r²SCAN run on RhCr5 [P4/mmm] finished: cell volume per atom = 13.2 Å^3/atom
r²SCAN run on Ba2Pd6SbTe [C2/m] finished: cell volume per atom = 24.1 Å^3/atom
r²SCAN run on CoPTe [Pca21] finished: cell volume per atom = 16.7 Å^3/atom
r²SCAN+rVV10 run on Y4PTe2S [P2/m] finished: cell volume per atom = 25.2 Å^3/atom
r²SCAN run on MgY2LaO [P4/mmm] finished: cell volume per atom = 24.1 Å^3/atom
r²SCAN run on AlGa4Y [Pmma] finished: cell volume per atom = 18.5 Å^3/atom
r²SCAN run on BaLi4N2 [I41/amd] finished: cell volume per atom = 14.8 Å^3/atom
r²SCAN run on ScTiTa2C4 [P2/m] finished: cell volume per atom = 11.1 Å^3/atom
r²SCAN run on Pd2BaSi4 [I4/mmm] finished: cell volume per atom = 21.3 Å^3/atom
r²SCAN run on PtPuGe [Imm2] finished: cell volume per atom = 20.1 Å^3/atom
r²SCAN run on Fe2V6Ti [C2/m] finished: cell volume per atom = 12.9 Å^3/atom
r²SCAN run on Y12Ge5S28 [P1] finished: cell volume per atom = 21.6 Å^3/atom